Calculated properties

Q: What does DD-PBE0 + transition-state theory with r2SCAN prefactors give for interstitial H in loosely packed, low-density amorphous InGaZnO4 (4.75 g/cm³) (mean over sites) (remark: a learned potential made the glass; not checked against measurements; in r2SCAN it would probably ionise first at some sites; a larger cell would probably lower r2SCAN's barrier at some sites)?
A: The common logarithm of the jump frequency in s⁻¹, lowest-barrier step from H on a metal to a hydroxyl group, charge -1, 100 °C is -3.3, the common logarithm of the jump frequency in s⁻¹, lowest-barrier step from H on a metal to a hydroxyl group, charge -1, 250 °C is 1.4 and the common logarithm of the jump frequency in s⁻¹, lowest-barrier step from H on a metal to a hydroxyl group, charge -1, 400 °C is 4.1.